DFT results

Task: estimate the r²SCAN+rVV10 result for the reaction Ge-O + CH3OH → Ge-OCH3 + H-O of one molecule with one Ge-O bond in glassy GeO2 (single representative site in the absence of the molecule, bond length 1.76 Å, bond angle 126° at O, nearest neighbors 4 O for the attacked Ge and 2 Ge for the leaving O) (remark: a learned potential made the glass).
Answer: Bader charge on the attacked Ge atom 2.48 e and Bader charge on the leaving O atom -1.25 e

Q: What does r²SCAN+rVV10 give for the reaction Ge-Ge + CH3OH → Ge-OCH3 + H-Ge of one molecule with one Ge-Ge bond in glassy GeSe (at one 2.6 Å bond picked as typical, with the attacked Ge bonded to 3 Se and 1 Ge, and the leaving Ge to 2 Se and 1 Ge at angles of 94° and 103° to the bond, at the transition state) (remark: a learned potential made the glass; the attacked bond doesn't fully break)?
A: The Bader charge on the attacked Ge atom is 0.93 e, the Bader charge on the leaving Ge atom is 0.56 e, the AIM charge on the oxygen atom from the reactant molecule is -1.16 e and the Bader charge of the transferred hydrogen is 0.14 e.